- interstitial hydrogen in amorphous InGaZnO₄, mean of the values at the individual sites: HSE06 (relaxed in HSE06) + transition-state theory with r2SCAN prefactors (remark: a learned potential made the glass; not checked against measurements) log10 of the lowest-barrier hop's rate per second (charge +1, the proton moves to another O, at 100 °C) 4.9, log10 of the lowest-barrier hop's rate per second (charge +1, the proton moves to another O, at 250 °C) 7.2, log10 of the lowest-barrier hop's rate per second (charge +1, the proton moves to another O, at 400 °C) 8.5